DFT results

Calculations on a C atom (bonded to 4 Si at 1.86 to 1.91 Å; 2.2 Å from the defect's centre; 3.8 Å into the 4H-SiC from the interface at the Si face (0001) of 4H-SiC) at interstitial H (charge -1; 2.5 Å into the 4H-SiC from the interface at the Si face (0001) of 4H-SiC) in a stack of SiO2 on the (0001) and (000-1) surfaces of 4H-SiC with r²SCAN ΔSCF on HSE06 geometries (remark: atoms' shifts narrowly missed their lab check; one small model of the interface) yield a C 1s chemical shift relative to the same atom in the absence of the defect of -0.74 eV.
With PBEsol ΔSCF on r²SCAN geometries, we obtain for O_i in 4H-silicon carbide (4H polytype, charge -2, atom: C with 4 Si at 1.82 to 1.95 Å and 1 O at 2.31 Å, 2.3 Å from the defect) (remark: such values missed their lab check) a C 1s XPS chemical shift vs. the equivalent site in the defect-free crystal of -1.34 eV and a C 1s XPS chemical shift vs. the mean of all carbon sites in the defect-free crystal of -1.32 eV.
Calculations on a C atom (bonded to O and Mo; one of 6 alike) of intact adsorbed Mo(CO)6 on clean amorphous InGaZnO4 surface (θ = 0.86 nm⁻²) with HSE06 ΔSCF on r²SCAN+rVV10 geometries (remark: not checked against measurements; one small patch, and a learned potential made the glass) yield a core-level C 1s binding-energy shift (relative to C bonded to O and Mo in gaseous hexacarbonylmolybdenum) of -0.11 eV.
With HSE06 ΔSCF on r²SCAN+rVV10 geometries, we obtain for a C atom (bonded to 3 H and C; one of 2 alike) of intact adsorbed acetylacetone (enol) on am-HfO2 with a surface OH concentration of 6.7 per nm² (θ = 0.84 nm⁻²) (remark: not checked against measurements; one small patch, and a learned potential made the glass) a ΔBE(C 1s) vs. C bonded to 3 H and C in Hacac(g) (heavy neighbor at 1.50 Å) of -0.91 eV.
Calculations on a C atom (in C5H9N2, which has no bond to the surface; bonded to 3 H and N; one of 2 alike) of reacted 1,3-dimethylimidazol-2-ylidene (turned into C5H9N2 (with H from the slab, with no bond to the surface)) on fully oxygen-covered TiN(111), with the O adatoms extending the N sublattice and a third of them carrying H (θ = 1.08 nm⁻²) with RPBE ΔSCF on r²SCAN+rVV10 geometries (remark: not checked against measurements; an idealized termination; other products may be lower; the hole is probably overscreened in this small cell; a charge-transfer final state, so the main line may lie higher) yield a core-level C 1s binding-energy shift (relative to C bonded to 3 H and N in gaseous IMe, after adding the adsorbate-free surface's work function) of -0.80 eV.
With RPBE ΔSCF on r²SCAN+rVV10 geometries, we obtain for a C atom (bonded to H and 2 C, and to 3 Mo of the surface) of intact adsorbed HfCp2Me2 on clean (110) surface of molybdenum (θ = 0.89 nm⁻²) (remark: not checked against measurements; partly dissociated, with a bond stretched by over 18%; at best metastable, as a reacted form is lower) a core-level C 1s binding-energy shift (relative to C bonded to H, 2 C and Hf in gaseous HfCp2Me2, after adding the adsorbate-free surface's work function) of -0.64 eV.
With PBEsol ΔSCF on r²SCAN+rVV10 geometries, we obtain for a C atom (in a molecule with no bond to the surface; bonded to H, O and C) of intact adsorbed butanal on am-SiO2 with a surface OH concentration of 4.1 per nm² (θ = 0.69 nm⁻²) (remark: not checked against measurements; one small patch, and a learned potential made the glass; the surface is metastable, as it has a lower form; at best metastable, as a reacted form is lower; less sure, as electrons probably drifted into a level that the hole pulls down) a core-level C 1s binding-energy shift (relative to C bonded to H, O and C in gaseous butanal) of 0.13 eV.
With r²SCAN ΔSCF on r²SCAN+rVV10 geometries, we obtain for a C atom (bonded to H, C and S, and to Si of the surface; one of 2 alike) of intact adsorbed thiophene on bare (001) surface of C54-TiSi2 (θ = 0.64 nm⁻²) (remark: not checked against measurements; the thin slab distorts; the surface is metastable, as it has a lower form) a core-level C 1s binding-energy shift (relative to C bonded to H, C and S in gaseous thiophene, after adding the adsorbate-free surface's work function) of -2.25 eV, an initial-state part of the C 1s shift (relative to C bonded to H, C and S in gaseous thiophene, after adding the adsorbate-free surface's work function) of 0.39 eV and a final-state (screening) part of the C 1s shift (relative to C bonded to H, C and S in gaseous thiophene, after adding the adsorbate-free surface's work function) of -2.64 eV.
Calculations on a C atom (bonded to 3 H and C) of intact adsorbed BuSH on clean Si-Co-Si trilayer-terminated CoSi2(111) (θ = 0.91 nm⁻²) with PBEsol ΔSCF on r²SCAN+rVV10 geometries (remark: not checked against measurements; the hole is probably overscreened in this small cell) yield a core-level C 1s binding-energy shift (relative to C bonded to 3 H and C in gaseous BuSH, after adding the adsorbate-free surface's work function) of -0.62 eV.
Calculations on a C atom (bonded to H and 2 C, and to Ru of the surface; one of 2 alike) of intact adsorbed thiophene on clean (110)-oriented RuAl surface (θ = 1.00 nm⁻²) with r²SCAN ΔSCF on r²SCAN+rVV10 geometries (remark: not checked against measurements; at best metastable, as a reacted form is lower) yield a core-level C 1s binding-energy shift (relative to C bonded to H and 2 C in gaseous thiophene, after adding the adsorbate-free surface's work function) of -1.58 eV, an initial-state part of the C 1s shift (relative to C bonded to H and 2 C in gaseous thiophene, after adding the adsorbate-free surface's work function) of 1.40 eV and a final-state (screening) part of the C 1s shift (relative to C bonded to H and 2 C in gaseous thiophene, after adding the adsorbate-free surface's work function) of -2.98 eV.
Calculations on a C atom (in C4H10AlO; bonded to 3 H and C; C-C 1.51 Å) of reacted AlMe2(OiPr) (split into C4H10AlO (on Ir and O) and CH3 (on O)) on Ir(111), with a quarter layer of O in fcc hollows (2×2) (coverage 0.98 per nm²) with PBEsol ΔSCF on r²SCAN+rVV10 geometries (remark: not checked against measurements; other products may be lower) yield a core-level C 1s binding-energy shift (relative to C bonded to 3 H and C in gaseous AlMe2(OiPr), after adding the adsorbate-free surface's work function) of -0.67 eV.
Calculations on a C atom (in C3H9Si; bonded to 3 H and Si; one of 3 alike) of the adsorbed product of the step O-H* + SiMe3(NMe2) → O-SiMe3* + HNMe2 on fully OH-functionalized Si(111), one OH per top-layer atom (θ = 0.87 nm⁻²) with HSE06 ΔSCF on r²SCAN+rVV10 geometries (remark: not checked against measurements; an idealized termination; the product may have lower forms) yield a C 1s core-level shift relative to C bonded to 3 H and one Si in gas-phase SiMe3(NMe2) of -1.15 eV.
Calculations on a C atom (bonded to H, 2 C and Zr; one of 5 alike) of intact adsorbed ZrCp(NMe2)3 on clean (0001) surface of ruthenium (θ = 0.99 nm⁻²) with r²SCAN ΔSCF on r²SCAN+rVV10 geometries (remark: not checked against measurements; the hole is probably overscreened in this small cell; a charge-transfer final state, so the main line may lie higher) yield a core-level C 1s binding-energy shift (relative to C bonded to H, 2 C and Zr in gaseous ZrCp(NMe2)3, after adding the adsorbate-free surface's work function) of 0.39 eV and a final-state (screening) part of the C 1s shift (relative to C bonded to H, 2 C and Zr in gaseous ZrCp(NMe2)3, after adding the adsorbate-free surface's work function) of -1.60 eV.
Calculations on a C atom (bonded to O and Ru, and to 3 W of the surface; one of 3 alike) of intact adsorbed tricarbonyl(2,3-dimethylbutadiene)ruthenium on clean (110) surface of tungsten (θ = 0.88 nm⁻²) with PBEsol ΔSCF on r²SCAN+rVV10 geometries (remark: not checked against measurements; at best metastable, as a reacted form is lower) yield a C 1s core-level shift (CLS), vacuum-referenced by adding the adsorbate-free surface's work function, from the C with bonded neighbors O and Ru in gaseous Ru(dmbd)(CO)3 of -3.07 eV.
With PBEsol ΔSCF on r²SCAN+rVV10 geometries, we obtain for a C atom (in C5H7O2; bonded to O and 2 C; one of 2 alike) of reacted acetylacetone (enol) (split into C5H7O2 (on Zn) and H (on O)) on hydroxyl-covered wurtzite-type ZnO(0001) bearing 5.6 bridge-bonded OH groups per square nanometer (θ = 0.92 nm⁻²) (remark: not checked against measurements; the slab has an unscreened polarization field; other products may be lower; less sure, as electrons probably drifted into a level that the hole pulls down) a C 1s binding energy shift vs. gas-phase acetylacetone (reference C bonded to O and 2 C, bond lengths to non-H atoms 1.25, 1.43 and 1.50 Å) of -2.51 eV.
With r²SCAN ΔSCF on r²SCAN+rVV10 geometries, we obtain for a C atom (bonded to 3 H and C) of intact adsorbed acetic acid on bare (0001)-oriented β-Si3N4 surface (θ = 0.67 nm⁻²) (remark: not checked against measurements; the surface is metastable, as it has a lower form; at best metastable, as a reacted form is lower) a C 1s BE shift (reference: C attached to C and 3 H in AcOH vapor) of -1.18 eV, a ΔBE_initial-state(C 1s) vs. C bonded to 3 H and C in AcOH(g) of 0.31 eV and a C 1s final-state shift vs. C with 3 H and one C as nearest neighbors in AcOH vapor of -1.49 eV.
Calculations on a C atom (in C5HF6O2, which has no bond to the surface; bonded to O and 2 C; one of 2 alike) of reacted hexafluoroacetylacetone (enol) (split into C5HF6O2 (with no bond to the surface) and H (on O)) on (0001)-oriented α-Al2O3 with its surface hydroxylated to 15.3 bridging OH per nm² (θ = 0.73 nm⁻²) with HSE06 ΔSCF on r²SCAN+rVV10 geometries (remark: not checked against measurements; other products may be lower; less sure, as electrons probably drifted into a level that the hole pulls down) yield a C 1s BE shift from the C site in an isolated Hhfac molecule coordinated to O and 2 C (adjacent non-hydrogen atoms at 1.23, 1.43 and 1.54 Å) of -2.87 eV.
Calculations on a C atom (bonded to H and C, and to Si of the surface; one of 2 alike) of intact adsorbed C2H2 on bare NiSi(010), in the setting Pnma, whose b is the shortest axis (coverage 0.89 per nm²) with RPBE ΔSCF on r²SCAN+rVV10 geometries (remark: not checked against measurements; the thin slab distorts; the surface is metastable, as it has a lower form) yield a ΔBE(C 1s) vs. C bonded to H and C in C2H2(g), adsorbate-free work function added of -3.55 eV.
Calculations on a C atom (in C2H5Zn; bonded to 2 H, C and Zn) of reacted ZnEt2 (split into C2H5Zn (on Al) and C2H5 (on Al)) on clean (111) surface of aluminum (θ = 0.91 nm⁻²) with PBEsol ΔSCF on r²SCAN+rVV10 geometries (remark: not checked against measurements; other products may be lower) yield a core-level C 1s binding-energy shift (relative to C bonded to 2 H, C and Zn in gaseous ZnEt2, after adding the adsorbate-free surface's work function) of -2.00 eV.
With r²SCAN ΔSCF on r²SCAN+rVV10 geometries, we obtain for a C atom (bonded to 2 O and C) of intact adsorbed EtCOOH on bare Cu(111) (coverage 1.14 per nm²) (remark: not checked against measurements) a C 1s binding energy plus adsorbate-free surface work function, minus the 1s binding energy of C bonded to 2 O and C in gaseous propionic acid of -2.33 eV, an initial-state part of the C 1s shift (relative to C bonded to 2 O and C in gaseous EtCOOH, after adding the adsorbate-free surface's work function) of 1.54 eV and a final-state (screening) part of the C 1s shift (relative to C bonded to 2 O and C in gaseous EtCOOH, after adding the adsorbate-free surface's work function) of -3.87 eV.
With RPBE ΔSCF on r²SCAN+rVV10 geometries, we obtain for a C atom (in C7H10Pt; bonded to 3 H and C) of reacted Pt(MeCp)Me3 (split into C7H10Pt (on Co) and 2 × CH3 (on Co)) on clean (0001) surface of cobalt (θ = 1.19 nm⁻²) (remark: not checked against measurements; other products may be lower; the hole is probably overscreened in this small cell; a charge-transfer final state, so the main line may lie higher) a core-level C 1s binding-energy shift (relative to C bonded to 3 H and C in gaseous Pt(MeCp)Me3, after adding the adsorbate-free surface's work function) of -0.69 eV.
Calculations on a C atom (bonded to 3 H and Si; one of 4 alike) of intact adsorbed SiMe3(NHSiMe3) on bare, distorted (100) surface of cubic TaN (θ = 0.65 nm⁻²) with r²SCAN ΔSCF on r²SCAN+rVV10 geometries (remark: not checked against measurements; the thin slab distorts; the surface is metastable, as it has a lower form; the slab is probably too thin, so it may be 0.4 eV off; at best metastable, as a reacted form is lower; the hole is probably overscreened in this small cell) yield a core-level C 1s binding-energy shift (relative to C bonded to 3 H and Si in gaseous SiMe3(NHSiMe3), after adding the adsorbate-free surface's work function) of -0.40 eV and a final-state (screening) part of the C 1s shift (relative to C bonded to 3 H and Si in gaseous SiMe3(NHSiMe3), after adding the adsorbate-free surface's work function) of -1.59 eV.